DFT results

HSE06 run on 3C-SiC (space group F-43m), nickel incorporated on the silicon sublattice (NiSi) (remark: this method missed its lab check on levels) finished: PL FWHM (300 K, electron capture, initial charge 0) = 0.37 eV
HSE06 run on ferroelectric orthorhombic HfO2, interstitial tungsten (W_i) (remark: a lower state may be missing; a charge may not be stable; this method missed its lab check on levels) finished: PL FWHM (300 K, electron capture, initial charge +4) = 0.69 eV
DD-RSH-CAM run on wurtzite AlN (space group P63mc), platinum incorporated on the aluminum sublattice (PtAl) finished: full width at half maximum of the emission band at room temperature for hole capture at charge -1 = 0.54 eV
HSE06 run on α-Si3N4, calcium incorporated on the silicon sublattice (CaSi), Wyckoff 6c, CN = 4 (N), d_avg = 1.74 Å (remark: a charge may not be stable) finished: PL FWHM (300 K, electron capture, initial charge -1) = 0.73 eV
HSE06 run on α-quartz GeO2, gallium incorporated on the germanium sublattice (GaGe) (remark: not checked against measurements) finished: PL FWHM (300 K, electron capture, initial charge 0) = 0.75 eV
HSE06 run on zincblende InP (space group F-43m), titanium incorporated on the indium sublattice (TiIn) (remark: this method missed its lab check on levels) finished: PL FWHM (300 K, electron capture, initial charge +1) = 0.25 eV
HSE06 run on h-BN (space group P63/mmc), W on B's site finished: full width at half maximum of the emission band at room temperature for hole capture at charge 0 = 0.67 eV
DD-RSH-CAM run on tetragonal PbTiO3, interstitial magnesium (Mg_i) (remark: a lower state may be missing; this method missed its lab check on levels) finished: full width at half maximum of the emission band at room temperature for hole capture at charge +1 = 0.74 eV
DD-RSH-CAM run on HfZrO4 (space group Cmmm), erbium incorporated on the hafnium sublattice (ErHf) (remark: a lower state may be missing; this method missed its lab check on levels) finished: PL FWHM (300 K, electron capture, initial charge 0) = 0.76 eV
HSE06 run on CaF2 (space group Fm-3m), silicon incorporated on the calcium sublattice (SiCa) finished: full width at half maximum of the emission band at room temperature for hole capture at charge -1 = 0.91 eV
HSE06 run on anatase TiO2 (space group I41/amd), Pt on Ti's site (remark: a charge may not be stable) finished: PL FWHM (300 K, electron capture, initial charge +1) = 0.58 eV
DD-RSH-CAM run on rutile SnO2, iridium incorporated on the tin sublattice (IrSn) finished: full width at half maximum of the emission band at room temperature for hole capture at charge 0 = 0.59 eV
DD-RSH-CAM run on B4C (space group Cm), interstitial molybdenum (Mo_i) (remark: a lower state may be missing; this method missed its lab check on levels) finished: PL FWHM (300 K, electron capture, initial charge +1) = 0.28 eV
DD-RSH-CAM run on Si2CN4 (space group Aea2), S on N's site, on the 8b site with 1 C neighbours at a mean 1.21 Å (remark: this method missed its lab check on levels) finished: PL FWHM (300 K, electron capture, initial charge +1) = 1.04 eV
HSE06 run on MgO (space group Fm-3m), boron incorporated on the magnesium sublattice (BMg) (remark: this method missed its lab check on levels) finished: full width at half maximum of the emission band at room temperature for hole capture at charge 0 = 0.99 eV
DD-RSH-CAM run on YAG (Y3Al5O12) (space group Ia-3d), Na on Y's site finished: PL FWHM (300 K, electron capture, initial charge -1) = 0.82 eV